Simulation summary

1. B6 Ta2 V1 [P6/mmm]: DFT (r2SCAN) quadrupole coupling size (V) 1.41 MHz, highest NQR line (V) 0.301 MHz, field gradient Vzz (B) -0.25 ×10²¹ V/m², field gradient's asymmetry (B) 0.40, quadrupole coupling size (B) 0.242 MHz, highest NQR line (B) 0.124 MHz
2. Ba1 La1 Nb1 Ni1 O6 [P1]: r2SCAN+U quadrupole coupling size (La) 49.9 MHz, highest NQR line (La) 10.7 MHz, field gradient Vzz (Ni) -0.33 ×10²¹ V/m², field gradient's asymmetry (Ni) 0.44, quadrupole coupling size (Ni) 1.27 MHz, highest NQR line (Ni) 0.657 MHz
3. Ca1 Ni4 Si6 [I-42m]: DFT (r2SCAN) quadrupole coupling size (Ni) 6.14 MHz, highest NQR line (Ni) 3.36 MHz
4. Al1 Mn1 Pt2 [P4/mmm]: DFT (r2SCAN) quadrupole coupling size (Al) 2.76 MHz, highest NQR line (Al) 0.828 MHz
5. Bi1 Ca1 Cs1 I6 [P312]: r2SCAN+rVV10 quadrupole coupling size (Ca) 0.116 MHz, highest NQR line (Ca) 0.025 MHz, field gradient Vzz (Bi) -2.03 ×10²¹ V/m², field gradient's asymmetry (Bi) 0.00, quadrupole coupling size (Bi) 20.7 MHz, highest NQR line (Bi) 3.45 MHz
6. Ag4 Ba2 Bi3 Ge1 [P-4m2]: r2SCAN+rVV10 quadrupole coupling size (Ge) 63.0 MHz, highest NQR line (Ge) 10.5 MHz
7. Mn1 Ru1 Si2 [Pmma]: DFT (r2SCAN) quadrupole coupling size (Ru) 5.75 MHz, highest NQR line (Ru) 1.68 MHz
8. Cu4 Hf1 Si2 [P4_2/mnm]: DFT (r2SCAN) quadrupole coupling size (Cu) 5.69 MHz, highest NQR line (Cu) 2.86 MHz, field gradient Vzz (Si) 1.64 ×10²¹ V/m², field gradient's asymmetry (Si) 0.65
9. Ag2 Br1 Cl1 F1 [C2/m]: r2SCAN+rVV10 quadrupole coupling size (Cl) 30.2 MHz, highest NQR line (Cl) 16.9 MHz, field gradient Vzz (F) -2.92 ×10²¹ V/m², field gradient's asymmetry (F) 0.85
10. Na1 O2 Ti1 [C2/m]: r2SCAN+U quadrupole coupling size (Ti) 25.6 MHz, highest NQR line (Ti) 4.99 MHz, field gradient Vzz (O) -1.15 ×10²¹ V/m², field gradient's asymmetry (O) 0.14, quadrupole coupling size (O) 0.715 MHz, highest NQR line (O) 0.214 MHz
11. Ge2 La5 Sb2 [Cmce]: r2SCAN+rVV10 quadrupole coupling size (Sb) 68.8 MHz, highest NQR line (Sb) 18.4 MHz
12. Ti2Pt2GaAl [P-6m2]: DFT (r2SCAN) quadrupole coupling size (Ga) 39.5 MHz, highest NQR line (Ga) 19.7 MHz, field gradient Vzz (Al) 3.18 ×10²¹ V/m², field gradient's asymmetry (Al) 0.00, quadrupole coupling size (Al) 11.3 MHz, highest NQR line (Al) 3.38 MHz
13. As2 Ca1 U1 [R-3m]: r2SCAN+rVV10 quadrupole coupling size (As) 8.15 MHz, highest NQR line (As) 4.68 MHz
14. VNi4Ge [C2/m]: DFT (r2SCAN) quadrupole coupling size (Ge) 27.7 MHz, highest NQR line (Ge) 4.62 MHz
15. Cs2ThBr6 [P-3m1]: r2SCAN+rVV10 quadrupole coupling size (Th) 385 MHz, highest NQR line (Th) 116 MHz, field gradient Vzz (Br) 5.95 ×10²¹ V/m², field gradient's asymmetry (Br) 0.57, quadrupole coupling size (Br) 44.4 MHz, highest NQR line (Br) 23.4 MHz
16. C16H13BrFN3O2S [P-1]: r2SCAN+rVV10 quadrupole coupling size (Br) 544 MHz, highest NQR line (Br) 272 MHz, field gradient Vzz (F) 27.0 ×10²¹ V/m², field gradient's asymmetry (F) 0.18
17. As1 Mn2 O6 [P4_2/mnm]: r2SCAN+U quadrupole coupling size (As) 38.9 MHz, highest NQR line (As) 20.4 MHz
18. Cl8 Ga1 K1 Pu2 [P2/m]: r2SCAN+U quadrupole coupling size (Ga) 11.7 MHz, highest NQR line (Ga) 5.85 MHz
19. ScZrCu3 [C2/m]: DFT (r2SCAN) quadrupole coupling size (Zr) 22.8 MHz, highest NQR line (Zr) 6.46 MHz
20. Fe1 Mn6 N2 Sn1 [P4/mmm]: DFT (r2SCAN) quadrupole coupling size (N) 0.030 MHz, highest NQR line (N) 0.023 MHz
21. Cu1 Ni2 Ta1 [I4/mmm]: DFT (r2SCAN) quadrupole coupling size (Ni) 16.4 MHz, highest NQR line (Ni) 8.19 MHz, field gradient Vzz (Cu) 0.50 ×10²¹ V/m², field gradient's asymmetry (Cu) 0.00, quadrupole coupling size (Cu) 2.66 MHz, highest NQR line (Cu) 1.33 MHz
22. KTi2F7 [P2/m]: r2SCAN+U quadrupole coupling size (Ti) 43.4 MHz, highest NQR line (Ti) 9.30 MHz
23. O4 Ru1 Ti1 [Cmmm]: DFT (r2SCAN) quadrupole coupling size (Ru) 224 MHz, highest NQR line (Ru) 67.2 MHz
24. B2 Ca1 Ir1 Ru1 [I-4m2]: DFT (r2SCAN) quadrupole coupling size (Ru) 151 MHz, highest NQR line (Ru) 45.2 MHz, field gradient Vzz (B) 1.89 ×10²¹ V/m², field gradient's asymmetry (B) 0.02, quadrupole coupling size (B) 1.85 MHz, highest NQR line (B) 0.926 MHz
25. H1 La1 Pd1 Sb1 [P3m1]: DFT (r2SCAN) quadrupole coupling size (Pd) 46.4 MHz, highest NQR line (Pd) 13.9 MHz, field gradient Vzz (Sb) -7.86 ×10²¹ V/m², field gradient's asymmetry (Sb) 0.00, quadrupole coupling size (Sb) 103 MHz, highest NQR line (Sb) 31.0 MHz
26. Cl2 K2 O1 Rb2 [I4/mmm]: r2SCAN+rVV10 quadrupole coupling size (K) 14.6 MHz, highest NQR line (K) 7.34 MHz, field gradient Vzz (O) 1.00 ×10²¹ V/m², field gradient's asymmetry (O) 0.00, quadrupole coupling size (O) 0.616 MHz, highest NQR line (O) 0.185 MHz
27. Co1 Ge2 Pd1 Sr1 [I-4m2]: DFT (r2SCAN) quadrupole coupling size (Co) 9.93 MHz, highest NQR line (Co) 2.12 MHz, field gradient Vzz (Pd) 2.50 ×10²¹ V/m², field gradient's asymmetry (Pd) 0.02, quadrupole coupling size (Pd) 39.9 MHz, highest NQR line (Pd) 12.0 MHz
28. Ga1 In1 O7 Zn4 [P6_3/mmc]: DFT (r2SCAN) quadrupole coupling size (Ga) 18.0 MHz, highest NQR line (Ga) 8.99 MHz
29. B2 H1 O9 P2 Rb1 [P2_1/c]: DFT (r2SCAN) quadrupole coupling size (H) 0.097 MHz, highest NQR line (H) 0.078 MHz
30. F6 Li2 Zr1 [C2/c]: DFT (r2SCAN) quadrupole coupling size (Zr) 38.9 MHz, highest NQR line (Zr) 11.3 MHz
31. Al2 Cu1 Ir1 Ni2 Ti2 [P-4m2]: DFT (r2SCAN) quadrupole coupling size (Cu) 0.835 MHz, highest NQR line (Cu) 0.418 MHz, field gradient Vzz (Al) 0.70 ×10²¹ V/m², field gradient's asymmetry (Al) 0.93, quadrupole coupling size (Al) 2.47 MHz, highest NQR line (Al) 0.660 MHz
32. Br1 Co2 Na5 S4 [I4mm]: DFT (r2SCAN) quadrupole coupling size (S) 5.36 MHz, highest NQR line (S) 2.81 MHz, field gradient Vzz (Br) -1.50 ×10²¹ V/m², field gradient's asymmetry (Br) 0.00, quadrupole coupling size (Br) 11.2 MHz, highest NQR line (Br) 5.58 MHz